Compound, Symmetry, System, Method, Remark, Result
tetragonal ZrOS, "P4/nmm, #129", -1% biaxial strain in the (001) plane, PBE, without LO-TO splitting, top optical phonon 564 cm⁻¹
Sr2OsGeO6, Fm-3m, -, PBE, -, energy of formation -1.87 eV per atom
Ni3S4, Fd-3m, -, RPBE, -, density of states within about 0.4 eV of the Fermi level 0.561 states/eV per atom
GeSi2, "I-4m2, #119", -2% uniaxial strain along [001], GFN1-xTB (tight binding), doubtful: the gap is so narrow that the bands may be inverted, hole mass (harmonic mean over directions) 0.262 m_e